With RPBE, we obtain for a single Cu adatom at a B-type step on Cu(111) with Mn in every other edge site (remark: the same calculation in r2SCAN+rVV10 missed its lab check on metal adatoms; the added element's arrangement is assumed) an adsorption energy at the step foot, relative to the free atom (negative = bound) of -2.841 eV.

Calculations on a single Al adatom at a B-type step on Al(111) with Si in every other edge site with RPBE (remark: the same calculation in r2SCAN+rVV10 missed its lab check on metal adatoms; the added element's arrangement is assumed) yield an adsorption energy at the step foot, relative to the free atom (negative = bound) of -2.917 eV.

Calculations on a single Al adatom at an A step (with a square microfacet) of Ru(0001) with DFT-PBEsol (remark: the same calculation in r2SCAN+rVV10 missed its lab check on metal adatoms) yield an adsorption energy at the step foot, relative to the free atom (negative = bound) of -5.625 eV.

With DFT-PBEsol, we obtain for a single Ir adatom at a B-type step on Ir(111) with Ta in every other edge site (remark: the same calculation in r2SCAN+rVV10 missed its lab check on metal adatoms; the added element's arrangement is assumed) an adsorption energy at the step foot, relative to the free atom (negative = bound) of -7.622 eV.

With RPBE, we obtain for a single Mo adatom at a close-packed step, with Ni in every second site of its edge, of Mo(110) (remark: the same calculation in r2SCAN+rVV10 missed its lab check on metal adatoms; the adatom is metastable, as it's lower once it enters or rearranges the surface; the added element's arrangement is assumed) an adsorption energy at the step foot, relative to the free atom (negative = bound) of -5.176 eV.

With RPBE, we obtain for a single Mo adatom at a close-packed step of Rh(100) (remark: the same calculation in r2SCAN+rVV10 missed its lab check on metal adatoms) an adsorption energy at the step foot, relative to the free atom (negative = bound) of -5.506 eV.

Calculations on a single Cu adatom at a B step (with a triangular microfacet) of Au(111) with DFT-PBEsol (remark: the same calculation in r2SCAN+rVV10 missed its lab check on metal adatoms) yield an adsorption energy at the step foot, relative to the free atom (negative = bound) of -3.643 eV.

With RPBE, we obtain for a single Ag adatom at a B-type step on Ag(111) (remark: the same calculation in r2SCAN+rVV10 missed its lab check on metal adatoms) an adsorption energy at the step foot, relative to the free atom (negative = bound) of -1.894 eV.

With r2SCAN+rVV10, we obtain for a single Cu adatom at an A step (with a square microfacet) of Pt(111) (remark: this method missed its lab check on metal adatoms; the slab's magnetism may be an artefact) an adsorption energy at the step foot, relative to the free atom (negative = bound) of -4.436 eV.